DFT results

Ga2Al8P4Sb5As in C2 | MACE-MPA-0 (machine-learned potential) | volume 25.1 Å³ per atom
ordered Ta0.25Nb0.75Au2 in Immm | HSE12s | volume 17.1 Å³ per atom
Hf2O in Pnnm | r2SCAN+rVV10 | volume 15.1 Å³ per atom
CrW3 in Fm-3m | LDA | volume 14.4 Å³ per atom
Al2AgNi3 in P4/mmm | LDA | volume 11.9 Å³ per atom
Au3Y2Si in Pmm2 | PET-OMat-S (machine-learned potential) | volume 21.0 Å³ per atom
Pd3W in Fmmm | MACE-MPA-0 (machine-learned potential) | volume 15.2 Å³ per atom
BiInRb2Br4Cl2 in P1 | HSE06 | volume 39.5 Å³ per atom
Mn3V2PtC2 in Cm | r2SCAN+rVV10 (remark: doubtful) | volume 11.1 Å³ per atom
Cu3Pt2 in P42/m | r²SCAN | volume 13.1 Å³ per atom
Cs2Rb2HgBi2 in R-3m | PBEsol | volume 53.0 Å³ per atom
InNb4C2P in P-6m2 | SevenNet-0 (machine-learned potential) | volume 15.0 Å³ per atom
BiIn2LaSe4 in P2/m | r²SCAN | volume 30.6 Å³ per atom
BiAgCa in Pnma | PBEsol | volume 25.6 Å³ per atom
PbPd7As2 in Fmmm | r²SCAN | volume 16.9 Å³ per atom
TaNbCSe2 in Cm | r2SCAN+D3(BJ) | volume 17.3 Å³ per atom